Calculated properties

## Y5Ge3 in P63/mcm, hexagonal, Co at the Ge position (Co_Ge), 16.7% Co doping
DFT-r2SCAN results
density of electronic states g(E) within roughly 0.4 eV on either side of the Fermi level: 0.631 states/eV per atom

## MgLaPdSi2 in I-4m2, tetragonal, neutral H at an interstitial site (H_i), supercell of 25 atoms
DFT-PBEsol results
density of electronic states g(E) within roughly 0.4 eV on either side of the Fermi level: 0.253 states/eV per atom